First-principles data

G0W0@ωB97X-D3(BJ)//ωB97X-D3(BJ) run on gaseous C2H3Cl, name: chloroethylene finished: BE of occupied level 1 (levels counted from the highest, degeneracies grouped) = 10.2 eV, BE of occupied level 2 (levels counted from the highest, degeneracies grouped) = 11.8 eV, BE of occupied level 3 (levels counted from the highest, degeneracies grouped) = 13.3 eV, BE of occupied level 4 (levels counted from the highest, degeneracies grouped) = 13.8 eV, BE of occupied level 5 (levels counted from the highest, degeneracies grouped) = 15.7 eV, BE of occupied level 6 (levels counted from the highest, degeneracies grouped) = 16.8 eV
G0W0@ωB97X-D3(BJ)//ωB97X-D3(BJ) run on gaseous Hf(NH2), name: amidohafnium (remark: not checked against measurements) finished: BE of occupied level 1 (levels counted from the highest, degeneracies grouped) = 6.0 eV, BE of occupied level 2 (levels counted from the highest, degeneracies grouped) = 6.4 eV, BE of occupied level 3 (levels counted from the highest, degeneracies grouped) = 7.1 eV, BE of occupied level 4 (levels counted from the highest, degeneracies grouped) = 10.1 eV, BE of occupied level 5 (levels counted from the highest, degeneracies grouped) = 13.4 eV, BE of occupied level 6 (levels counted from the highest, degeneracies grouped) = 16.4 eV
G0W0@ωB97X-D3(BJ)//ωB97X-D3(BJ) run on gaseous AlF3(py), name: trifluoro(pyridine)aluminium finished: BE of occupied level 1 (levels counted from the highest, degeneracies grouped) = 11.1 eV
G0W0@ωB97X-D3(BJ)//ωB97X-D3(BJ) run on gaseous SeOBr2, name: dibromooxoselenium finished: BE of occupied level 1 (levels counted from the highest, degeneracies grouped) = 10.6 eV, BE of occupied level 2 (levels counted from the highest, degeneracies grouped) = 10.9 eV, BE of occupied level 3 (levels counted from the highest, degeneracies grouped) = 11.1 eV, BE of occupied level 4 (levels counted from the highest, degeneracies grouped) = 11.4 eV, BE of occupied level 5 (levels counted from the highest, degeneracies grouped) = 11.8 eV, BE of occupied level 6 (levels counted from the highest, degeneracies grouped) = 12.0 eV
G0W0@ωB97X-D3(BJ)//ωB97X-D3(BJ) run on gaseous PMe2(tBu), name: (tert-butyl)dimethylphosphine finished: BE of occupied level 1 (levels counted from the highest, degeneracies grouped) = 8.4 eV, BE of occupied level 2 (levels counted from the highest, degeneracies grouped) = 10.5 eV, BE of occupied level 3 (levels counted from the highest, degeneracies grouped) = 11.3 eV, BE of occupied level 4 (levels counted from the highest, degeneracies grouped) = 12.0 eV, BE of occupied level 5 (levels counted from the highest, degeneracies grouped) = 13.1 eV, BE of occupied level 6 (levels counted from the highest, degeneracies grouped) = 13.5 eV
G0W0@ωB97X-D3(BJ)//ωB97X-D3(BJ) run on gaseous GaMe(vinyl), name: methyl(vinyl)gallium (remark: not checked against measurements) finished: BE of occupied level 1 (levels counted from the highest, degeneracies grouped) = 7.2 eV, BE of occupied level 2 (levels counted from the highest, degeneracies grouped) = 9.7 eV, BE of occupied level 3 (levels counted from the highest, degeneracies grouped) = 10.2 eV, BE of occupied level 4 (levels counted from the highest, degeneracies grouped) = 10.3 eV, BE of occupied level 5 (levels counted from the highest, degeneracies grouped) = 12.7 eV, BE of occupied level 6 (levels counted from the highest, degeneracies grouped) = 13.2 eV
G0W0@ωB97X-D3(BJ)//ωB97X-D3(BJ) run on gaseous Mo(EtCp)2H2, name: bis(ethylcyclopentadienyl)dihydridomolybdenum (remark: not checked against measurements) finished: BE of occupied level 1 (levels counted from the highest, degeneracies grouped) = 6.1 eV, BE of occupied level 2 (levels counted from the highest, degeneracies grouped) = 8.6 eV, BE of occupied level 3 (levels counted from the highest, degeneracies grouped) = 9.0 eV, BE of occupied level 4 (levels counted from the highest, degeneracies grouped) = 9.2 eV, BE of occupied level 5 (levels counted from the highest, degeneracies grouped) = 9.3 eV, BE of occupied level 6 (levels counted from the highest, degeneracies grouped) = 9.5 eV
G0W0@ωB97X-D3(BJ)//ωB97X-D3(BJ) run on gaseous Ru(EtCp)(CO)2, name: dicarbonyl(ethylcyclopentadienyl)ruthenium (remark: not checked against measurements) finished: BE of occupied level 1 (levels counted from the highest, degeneracies grouped) = 7.0 eV, BE of occupied level 2 (levels counted from the highest, degeneracies grouped) = 8.0 eV, BE of occupied level 3 (levels counted from the highest, degeneracies grouped) = 8.3 eV, BE of occupied level 4 (levels counted from the highest, degeneracies grouped) = 8.5 eV, BE of occupied level 5 (levels counted from the highest, degeneracies grouped) = 9.0 eV, BE of occupied level 6 (levels counted from the highest, degeneracies grouped) = 9.3 eV
G0W0@ωB97X-D3(BJ)//ωB97X-D3(BJ) run on gaseous MgCl(NCO), name: chloro(isocyanato)magnesium finished: BE of occupied level 1 (levels counted from the highest, degeneracies grouped) = 11.0 eV
G0W0@ωB97X-D3(BJ)//ωB97X-D3(BJ) run on gaseous ZrCl3(OCH2CF3), name: trichloro(2,2,2-trifluoroethoxo)zirconium (remark: not checked against measurements) finished: BE of occupied level 1 (levels counted from the highest, degeneracies grouped) = 11.8 eV, BE of occupied level 2 (levels counted from the highest, degeneracies grouped) = 11.9 eV, BE of occupied level 3 (levels counted from the highest, degeneracies grouped) = 12.4 eV, BE of occupied level 4 (levels counted from the highest, degeneracies grouped) = 12.5 eV, BE of occupied level 5 (levels counted from the highest, degeneracies grouped) = 13.0 eV, BE of occupied level 6 (levels counted from the highest, degeneracies grouped) = 13.0 eV